With rev-vdW-DF2, we obtain for CH₃CNCH on Ir(111) a net QTAIM charge on the adsorbate of -0.21 e, a Δφ on adsorption at 1.03 nm² per adsorbate of -0.30 eV and a highest harmonic vibrational frequency of the adsorbate of 3023 cm⁻¹.
With ωB97M-V/C-PCM//B3LYP-D4, we obtain for Si-H oxidation of SiH₃-H by HO₂⁻(aq) (with 3 extra water molecules treated explicitly, 1 mol L⁻¹ etchant, oxidation via a multistep mechanism) (remark: this method missed its lab check; the change with temperature is unreliable) a log10 of the reaction rate per bond in 1/s from the Eyring equation at 80 °C with 1 M etchant of 0.6.
Calculations on gaseous Hf(GeH3)Cl3 (name: trichloro(germyl)hafnium) with binary-encounter-Bethe (BEB) theory on Hartree-Fock orbitals with an ωB97M-V threshold (remark: not checked against measurements; Hartree-Fock's electronic state may differ from DFT's) yield an electron-impact total ionization cross section (TICS) at 70 eV of 16.9 Å², an electron-impact total ionization cross section (TICS) at 100 eV of 16.1 Å², an electron-impact total ionization cross section (TICS) at 200 eV of 12.4 Å², an electron-impact total ionization cross section (TICS) at 500 eV of 7.08 Å² and an electron-impact total ionization cross section (TICS) at 1000 eV of 4.24 Å².
With HSE06 hybrid DFT, we obtain for CaZn2Al2 (I4/mmm) (r2SCAN structure) a product of bulk resistivity and electron mean free path for current along a, with constant mean free path of 11.3 ×10⁻¹⁶ Ω m², a resistivity–mean free path product for transport along c, constant-λ approximation of 12.5 ×10⁻¹⁶ Ω m² and a resistivity-mean free path product ρλ in the constant-λ approximation (from the orientationally averaged conductivity) of 11.7 ×10⁻¹⁶ Ω m².
Calculations on CH₂CHC(a) → CHCHC(a) + H(a) on TiN(100)-N/Ti with harmonic transition-state theory on r2SCAN+rVV10//rev-vdW-DF2 (remark: the same calculation in rev-vdW-DF2 missed its lab check on barriers) yield a log10 k_fwd (s⁻¹) at 200 °C of 0.0, a log10 k_fwd (s⁻¹) at 300 °C of 2.3, a log10 k_fwd (s⁻¹) at 400 °C of 3.8 and a log10 of the site-normalized backward rate constant in s⁻¹ at unit coverages, 300 °C of 8.8.
Calculations on the [1-100]-tilt symmetric grain boundary on (11-23) in hcp-Hf with r2SCAN meta-GGA (remark: this method missed its lab check) yield a grain-boundary energy γGB of 0.938 J/m2 and an areal excess volume of 0.20 Å.
Calculations on the Ni(PF₃)₃···SiH₂Cl₂ precursor complex on the gas-phase oxidative-addition pathway to NiH(SiHCl₂)(PF₃)₃ (spin singlet) with ωB97X-D3(BJ) (ωB97X-V for some structures) yield a molar entropy at 298 K and 1 bar referenced to the isolated reactants of -167.8 J/(mol K).
With a collision-limit estimate on r2SCAN-D4//PBE0-D3(BJ), we obtain for the gas-phase reaction Y(dmp)3 → Y(dmp)2 + dmp (dmp: 3-dimethylaminopropyl) (remark: not checked against measurements; the functionals disagree widely) an upper bound on log10(k∞/s⁻¹) at 200 °C of -11.9, an upper bound on log10(k∞/s⁻¹) at 300 °C of -6.0 and an upper bound on log10(k∞/s⁻¹) at 400 °C of -1.9.